DFT results

GaAs, Zn–vacancy defect pair (Zn(Ga)–V(As)), charge 0, atom: As with 1 Zn at 2.38 Å and 3 Ga at 2.43 to 2.45 Å, 2.4 Å from the defect / PBEsol ΔSCF on r2SCAN geometries (remark: such values missed their lab check; one k-point can split like atoms by about 0.3 eV) / ΔE_B(As 3d) relative to the perfect crystal: -0.21 eV